DFT (r2SCAN) run on AgNiTi in I4mm, Zn-on-Ni substitution (Zn_Ni), 1 in 9 finished: density of states within about 0.4 eV of the Fermi level = 0.494 states/eV per atom
HSE06+D3 run on C3N2H4I in C2/m, atomically thin sheet, 2 layers finished: theoretical band gap = 3.70 eV
hybrid DFT (HSE06) run on Zr4AuAs in P4/mcc, (101) surface, 6.3 Å film (remark: doubtful: it includes the strain energy of another functional's geometry) finished: surface energy = 1.68 J/m²
SOGGA11 run on silver dichromate in P-1, Pb-on-Ag substitution (Pb_Ag) (5-fold site), 1 in 8 finished: net spin moment of the cell = 1 μB, largest spin moment on one atom = 0.638 μB